First-principles data

Within PBEsol, lanthanum oxyselenide in P-3m1 (-0.5% biaxial strain parallel to (10-10)) (remark: doubtful) is found to have a m_e* of 0.85 m_0.
Ge3N8Si3 in Pm (under biaxial strain of +1% in the (001) plane, other dimensions fixed) was studied in LDA, where its m_e* equals 0.42 m_0.
Within r²SCAN, tsumgallite (GaHO2) is found to have a m_e* of 0.31 m_0.
C6GeSi5 in P31m (+1% biaxial strain parallel to (10-10)) was studied in LAK, where its m_e* equals 0.38 m_0.
Within PW91, BN2Sc in P-4m2 is found to have a m_e* of 0.67 m_0.
Within PBE, KBiHf2O6 in Pmm2 (remark: doubtful) is found to have a m_e* of 1.30 m_0.
Within SCAN, AsLi6P in P-6m2 (+3% biaxial strain parallel to (10-10)) is found to have a m_e* of 0.32 m_0.
Within PBE, hafnium silicate in R-3m is found to have a m_e* of 0.65 m_0.
bixbyite indium oxide was studied in mBJ, where its m_e* equals 0.30 m_0. In the lab, it shows an electron mass of 0.3 m_e (density-of-states).
Within GLLB-SC, CdZn5S6 in P3m1 (+3% biaxial strain in the (0001) plane) is found to have a m_e* of 0.19 m_0.
Within r²SCAN, HfO8Zr3 in I-42m (-0.75% biaxial strain parallel to (110)) is found to have a m_e* of 0.83 m_0.
Within GLLB-SC, MgSnS2 in P4/nmm is found to have a m_e* of 0.66 m_0.
Within PBE, AlAs2Ga2P in I-4m2 is found to have a m_e* of 0.09 m_0.
Within optB88-vdW, arsenopyrite iron arsenic sulfide is found to have a m_e* of 2.83 m_0.
AlB5N6 in P-62m (ε_[1-100] = +1.5%, uniaxial) was studied in rev-vdW-DF2 (remark: doubtful), where its m_e* equals 1.01 m_0.
O5SbTa in I4mm was studied in PBE, where its m_e* equals 0.90 m_0.
Within PBEsol, NiZnTi2O6 in R3 (-3% uniaxial strain along [1-100], other dimensions held) (remark: doubtful) is found to have a m_e* of 2.44 m_0.
AsGaInP in Cm (-1% biaxial strain parallel to (010)) was studied in PBEsol (remark: doubtful: the gap is so narrow that the bands may be inverted), where its m_e* equals 0.04 m_0.
PbHgSSe in P3m1 was studied in PBEsol, where its m_e* equals 0.21 m_0.
Within PBE, titanium orthosilicate in F-43m is found to have a m_e* of 3.75 m_0.
Within PBEsol, NbS5Ta in Pmm2 is found to have a m_e* of 0.75 m_0.
AlB3N4 in Pm (ε_[100] = +2%, uniaxial) was studied in rev-vdW-DF2 (remark: doubtful), where its m_e* equals 0.77 m_0.
Within PBE, a sheet of AuGaBr4 (remark: doubtful) is found to have a m_e* of 0.67 m_0.
open-framework silicon (Si24) (ε_[010] = -3.6%, uniaxial) was studied in PBEsol (remark: doubtful: the gap is so narrow that the bands may be inverted), where its m_e* equals 0.33 m_0. Measurements on unstrained Si (phase not stated) find an electron mass of 0.19 m_e (lowest value of the anisotropic mass).
Within PBE, fluorite-type lead fluoride (+2.4% biaxial strain parallel to (001)) is found to have a m_e* of 0.73 m_0.
Within r²SCAN, AlGaO3 in R3c (+1.2% biaxial strain parallel to (0001)) is found to have a m_e* of 0.34 m_0.
Within PBEsol, Al2BaO6Zr in P4/mmm is found to have a m_e* of 0.59 m_0.
monoclinic hafnium oxide in P2_1/c (+1.5% biaxial strain parallel to (001)) was studied in PBEsol, where its m_e* equals 1.35 m_0.
cubic BaCl2 in Fm-3m (+1.5% uniaxial strain along [001]) was studied in PBE, where its m_e* equals 0.41 m_0.
Within rev-vdW-DF2, Hf3SSe5 in R3 is found to have a m_e* of 0.44 m_0.
Within LDA+U, CuFeZr2O6 in R3 (remark: doubtful) is found to have a m_e* of 6.15 m_0.
Within GLLB-SC, O6SnSr2Ti in Fm-3m (P = 15 GPa) (remark: doubtful) is found to have a m_e* of 2.89 m_0.